Relaxed structures from a DFT study of atomic Ni adsorbed on Si-terminated NiSi2(111) precovered with 5.2 Cl per nm²

They can include metastable forms and reference structures, such as a clean host or a free molecule. Learned potentials proposed many of the starting structures, and made any amorphous part.

A slab (Cl6Ni37Si72), relaxed in rev-vdW-DF2 with the first 54 atoms held:
115
Lattice="11.5344 0 0 -5.7672 9.9891 0 0 0 27.5" pbc="T T F"
Si 0 2.22 6
Si 3.845 2.22 6
Si 7.69 2.22 6
Si -1.922 5.55 6
Si 1.922 5.55 6
Si 5.767 5.55 6
Si -3.845 8.879 6
Si 0 8.879 6
Si 3.845 8.879 6
Ni 1.922 1.11 6.785
Ni 5.767 1.11 6.785
Ni 9.612 1.11 6.785
Ni 0 4.44 6.785
Ni 3.845 4.44 6.785
Ni 7.69 4.44 6.785
Ni -1.922 7.769 6.785
Ni 1.922 7.769 6.785
Ni 5.767 7.769 6.785
Si 0 0 7.57
Si 3.845 0 7.57
Si 7.69 0 7.57
Si -1.922 3.33 7.57
Si 1.922 3.33 7.57
Si 5.767 3.33 7.57
Si -3.845 6.659 7.57
Si 0 6.659 7.57
Si 3.845 6.659 7.57
Si 1.922 1.11 9.139
Si 5.767 1.11 9.139
Si 9.612 1.11 9.139
Si 0 4.44 9.139
Si 3.845 4.44 9.139
Si 7.69 4.44 9.139
Si -1.922 7.769 9.139
Si 1.922 7.769 9.139
Si 5.767 7.769 9.139
Ni 0 0 9.924
Ni 3.845 0 9.924
Ni 7.69 0 9.924
Ni -1.922 3.33 9.924
Ni 1.922 3.33 9.924
Ni 5.767 3.33 9.924
Ni -3.845 6.659 9.924
Ni 0 6.659 9.924
Ni 3.845 6.659 9.924
Si 0 2.22 10.709
Si 3.845 2.22 10.709
Si 7.69 2.22 10.709
Si -1.922 5.55 10.709
Si 1.922 5.55 10.709
Si 5.767 5.55 10.709
Si -3.845 8.879 10.709
Si 0 8.879 10.709
Si 3.845 8.879 10.709
Si -1.893 3.312 12.297
Si 1.955 3.31 12.304
Si 5.791 3.31 12.306
Si -3.814 6.642 12.295
Si 0.03 6.642 12.297
Si 3.873 6.631 12.27
Si -5.729 9.978 12.27
Si -1.894 9.978 12.306
Si 1.939 9.979 12.273
Ni 0.028 2.194 13.046
Ni 7.724 2.195 13.048
Ni -1.891 5.531 13.039
Ni 1.959 5.537 13.046
Ni 5.793 5.539 13.044
Ni -3.823 8.862 13.044
Ni 0.038 8.862 13.048
Ni 3.873 8.863 12.978
Ni 3.875 2.202 13.075
Si 0.035 4.419 13.831
Si 7.715 4.42 13.828
Si -1.893 7.756 13.828
Si 5.796 7.752 13.849
Si 1.953 1.091 13.882
Si 5.799 1.091 13.883
Si 9.645 1.091 13.852
Si 3.876 4.423 13.882
Si 1.955 7.75 13.852
Si 3.892 8.852 15.246
Si 0.05 2.181 15.491
Si 7.739 2.182 15.494
Si -1.869 5.518 15.528
Si 1.981 5.525 15.491
Si 5.811 5.523 15.492
Si -3.8 8.854 15.492
Si 0.057 8.855 15.494
Si 3.894 2.191 15.568
Ni 9.662 1.071 16.129
Ni 0.058 4.406 16.079
Ni 7.737 4.406 16.074
Ni -1.87 7.745 16.074
Ni 1.981 7.745 16.129
Ni 5.809 7.745 16.126
Ni 1.962 1.073 16.161
Ni 5.828 1.075 16.16
Ni 3.896 4.423 16.161
Si -1.871 3.308 16.96
Si 1.955 3.311 17.016
Si 5.832 3.31 17.01
Si -3.789 6.627 16.96
Si 0.045 6.625 16.96
Si 3.892 6.588 17.013
Si -1.874 9.942 17.01
Si -5.683 9.983 17.013
Si 1.936 9.981 17.008
Ni 3.895 8.85 17.441
Cl -1.876 3.249 19.038
Cl -3.838 6.655 19.039
Cl 0.093 6.658 19.038
Cl 1.96 3.308 19.095
Cl 5.829 3.314 19.089
Cl -1.878 9.943 19.089

A slab (Cl6Ni37Si72), relaxed in rev-vdW-DF2 with the first 54 atoms held:
115
Lattice="11.5344 0 0 -5.7672 9.9891 0 0 0 27.5" pbc="T T F"
Si 0 2.22 6
Si 3.845 2.22 6
Si 7.69 2.22 6
Si -1.922 5.55 6
Si 1.922 5.55 6
Si 5.767 5.55 6
Si -3.845 8.879 6
Si 0 8.879 6
Si 3.845 8.879 6
Ni 1.922 1.11 6.785
Ni 5.767 1.11 6.785
Ni 9.612 1.11 6.785
Ni 0 4.44 6.785
Ni 3.845 4.44 6.785
Ni 7.69 4.44 6.785
Ni -1.922 7.769 6.785
Ni 1.922 7.769 6.785
Ni 5.767 7.769 6.785
Si 0 0 7.57
Si 3.845 0 7.57
Si 7.69 0 7.57
Si -1.922 3.33 7.57
Si 1.922 3.33 7.57
Si 5.767 3.33 7.57
Si -3.845 6.659 7.57
Si 0 6.659 7.57
Si 3.845 6.659 7.57
Si 1.922 1.11 9.139
Si 5.767 1.11 9.139
Si 9.612 1.11 9.139
Si 0 4.44 9.139
Si 3.845 4.44 9.139
Si 7.69 4.44 9.139
Si -1.922 7.769 9.139
Si 1.922 7.769 9.139
Si 5.767 7.769 9.139
Ni 0 0 9.924
Ni 3.845 0 9.924
Ni 7.69 0 9.924
Ni -1.922 3.33 9.924
Ni 1.922 3.33 9.924
Ni 5.767 3.33 9.924
Ni -3.845 6.659 9.924
Ni 0 6.659 9.924
Ni 3.845 6.659 9.924
Si 0 2.22 10.709
Si 3.845 2.22 10.709
Si 7.69 2.22 10.709
Si -1.922 5.55 10.709
Si 1.922 5.55 10.709
Si 5.767 5.55 10.709
Si -3.845 8.879 10.709
Si 0 8.879 10.709
Si 3.845 8.879 10.709
Si -1.897 3.295 12.282
Si 1.954 3.313 12.291
Si 5.792 3.311 12.302
Si -3.827 6.648 12.271
Si 0.036 6.644 12.272
Si 3.873 6.652 12.298
Si -5.743 9.966 12.294
Si -1.895 9.969 12.293
Si 1.949 9.964 12.305
Ni 0.03 2.201 13.039
Ni 3.871 2.199 13.04
Ni 7.72 2.2 13.046
Ni -1.894 5.531 12.982
Ni 1.947 5.537 13.041
Ni 5.801 5.538 13.045
Ni 0.022 8.841 13.048
Ni -3.812 8.849 13.053
Ni 3.875 8.864 13.079
Si 1.951 1.086 13.846
Si 5.793 1.081 13.83
Si 0.032 4.419 13.832
Si 3.872 4.425 13.829
Si 7.717 4.421 13.832
Si 9.643 1.098 13.891
Si -1.894 7.744 13.862
Si 1.954 7.753 13.889
Si 5.795 7.752 13.893
Si -1.876 5.5 15.268
Si 0.053 2.179 15.467
Si 3.889 2.196 15.524
Si 7.732 2.179 15.512
Si 1.954 5.529 15.49
Si 5.82 5.527 15.494
Si -3.803 8.834 15.468
Si 0.042 8.83 15.492
Si 3.892 8.845 15.531
Ni 1.968 1.065 16.113
Ni 5.81 1.065 16.079
Ni 0.034 4.404 16.093
Ni 3.888 4.424 16.077
Ni 7.748 4.409 16.092
Ni -1.88 7.717 16.137
Ni 9.666 1.081 16.179
Ni 1.962 7.74 16.17
Ni 5.819 7.738 16.191
Si -1.873 3.258 17.015
Si 1.968 3.308 16.962
Si 5.805 3.298 16.955
Si 3.883 6.613 17.012
Si -3.837 6.655 17.003
Si 0.095 6.659 17.03
Si -5.708 9.976 16.957
Si -1.87 9.961 16.969
Si 1.951 9.968 17.017
Ni -1.875 5.569 17.499
Cl 1.927 3.313 19.044
Cl 5.832 3.327 19.032
Cl 7.733 0.038 19.099
Cl -1.897 3.784 19.149
Cl 3.903 6.63 19.095
Cl -1.895 9.904 19.051

A slab (Cl6Ni36Si72), relaxed in rev-vdW-DF2 with the first 54 atoms held:
114
Lattice="11.5344 0 0 -5.7672 9.9891 0 0 0 27.5" pbc="T T F"
Si 0 2.22 6
Si 3.845 2.22 6
Si 7.69 2.22 6
Si -1.922 5.55 6
Si 1.922 5.55 6
Si 5.767 5.55 6
Si -3.845 8.879 6
Si 0 8.879 6
Si 3.845 8.879 6
Ni 1.922 1.11 6.785
Ni 5.767 1.11 6.785
Ni 9.612 1.11 6.785
Ni 0 4.44 6.785
Ni 3.845 4.44 6.785
Ni 7.69 4.44 6.785
Ni -1.922 7.769 6.785
Ni 1.922 7.769 6.785
Ni 5.767 7.769 6.785
Si 0 0 7.57
Si 3.845 0 7.57
Si 7.69 0 7.57
Si -1.922 3.33 7.57
Si 1.922 3.33 7.57
Si 5.767 3.33 7.57
Si -3.845 6.659 7.57
Si 0 6.659 7.57
Si 3.845 6.659 7.57
Si 1.922 1.11 9.139
Si 5.767 1.11 9.139
Si 9.612 1.11 9.139
Si 0 4.44 9.139
Si 3.845 4.44 9.139
Si 7.69 4.44 9.139
Si -1.922 7.769 9.139
Si 1.922 7.769 9.139
Si 5.767 7.769 9.139
Ni 0 0 9.924
Ni 3.845 0 9.924
Ni 7.69 0 9.924
Ni -1.922 3.33 9.924
Ni 1.922 3.33 9.924
Ni 5.767 3.33 9.924
Ni -3.845 6.659 9.924
Ni 0 6.659 9.924
Ni 3.845 6.659 9.924
Si 0 2.22 10.709
Si 3.845 2.22 10.709
Si 7.69 2.22 10.709
Si -1.922 5.55 10.709
Si 1.922 5.55 10.709
Si 5.767 5.55 10.709
Si -3.845 8.879 10.709
Si 0 8.879 10.709
Si 3.845 8.879 10.709
Si -1.894 3.31 12.295
Si 1.95 3.313 12.296
Si 5.795 3.313 12.3
Si -3.815 6.642 12.294
Si 0.031 6.644 12.295
Si 3.873 6.646 12.281
Si -5.741 9.971 12.281
Si -1.895 9.973 12.3
Si 1.951 9.972 12.283
Ni 0.025 2.195 13.037
Ni 3.873 2.204 13.044
Ni 7.724 2.196 13.039
Ni -1.891 5.531 13.039
Ni 1.956 5.539 13.037
Ni 5.795 5.54 13.036
Ni -3.823 8.86 13.036
Ni 0.037 8.861 13.038
Ni 3.874 8.862 13.044
Si 1.953 1.092 13.848
Si 5.795 1.093 13.849
Si 0.037 4.418 13.832
Si 3.876 4.422 13.848
Si 7.714 4.42 13.829
Si -1.893 7.758 13.829
Si 9.643 1.09 13.865
Si 1.955 7.751 13.865
Si 5.796 7.753 13.865
Si 3.895 8.85 15.439
Si 0.046 2.189 15.481
Si 3.894 2.191 15.524
Si 7.742 2.188 15.484
Si -1.871 5.519 15.53
Si 1.972 5.524 15.481
Si 5.818 5.523 15.482
Si -3.797 8.848 15.483
Si 0.053 8.849 15.484
Ni 1.968 1.077 16.112
Ni 5.823 1.077 16.112
Ni 9.662 1.071 16.147
Ni 0.056 4.407 16.08
Ni 3.896 4.416 16.111
Ni 7.737 4.407 16.076
Ni -1.871 7.744 16.076
Ni 1.981 7.744 16.147
Ni 5.811 7.744 16.147
Si 3.894 6.618 16.929
Si -5.707 9.967 16.929
Si 1.96 9.967 16.926
Si -1.872 3.31 16.975
Si 1.966 3.304 16.985
Si 5.822 3.304 16.983
Si -3.786 6.625 16.975
Si 0.042 6.625 16.975
Si -1.873 9.954 16.983
Cl -1.876 3.279 19.053
Cl 1.981 3.296 19.063
Cl 5.809 3.3 19.06
Cl -3.81 6.639 19.053
Cl 0.066 6.643 19.053
Cl -1.876 9.967 19.06
